Calculated properties

At the MACE-MPA-0 (machine-learned potential) level, MoWSi$_{4}$C$_{6}$ in P3m1 shows an enthalpy of formation of 0.02 eV atom⁻¹.